Within r²SCAN with half a core hole, an O atom (neighbours Ga at 1.81 Å (which has 4 O), In at 2.06 Å (6 O), In at 2.10 Å (5 O)) in amorphous InGaZnO4 (defect-free, quenched sample 8, 1 eV broadening, energy scale calibrated to ZnO's measured peak) (remark: such values missed their lab check; a learned potential made the glass) is found to have an oxygen K-edge XAS onset (0.25 Mb cross-section threshold) of 531.86 eV, an intensity-weighted mean energy of the O K-edge absorption (528–548 eV) of 539.08 eV, an E$_{peak}$ (O K-edge XAS, peak 1 of 3) of 533.1 eV, an O K-edge XAS peak position (peak 2 of 3) of 536.0 eV and an energy of the 3rd of 3 absorption maxima at the oxygen K edge of 538.7 eV.